Computed values

formula & symmetry & functional & result \\
\hline
Sc2Ni12Ge7 & P-6 & r²SCAN & states at the Fermi level per eV per atom of its element (Sc 3d) 0.65; states at the Fermi level per eV per atom of its element (Ni 3d) 0.37; states at the Fermi level per eV per atom of its element (Ge 4s) 0.027; states at the Fermi level per eV per atom of its element (Ge 4p) 0.22 \\
V5Ga4 & I4/mmm & r²SCAN & states at the Fermi level per eV per atom of its element (V 3d) 0.67; states at the Fermi level per eV per atom of its element (Ga 4s) 0.023; states at the Fermi level per eV per atom of its element (Ga 4p) 0.13 \\
Sr2RhPt3Zn4 & P-4m2 & r²SCAN & states at the Fermi level per eV per atom of its element (Sr 4d) 0.22; states at the Fermi level per eV per atom of its element (Rh 4d) 0.51; states at the Fermi level per eV per atom of its element (Pt 5d) 0.15; states at the Fermi level per eV per atom of its element (Zn 3d) 0.008 \\
monoclinic Zr₂Hf₂C₃ & C2/m & r²SCAN & states at the Fermi level per eV per atom of its element (Hf 5d) 0.38; states at the Fermi level per eV per atom of its element (Zr 4d) 0.55; states at the Fermi level per eV per atom of its element (C 2p) 0.095 \\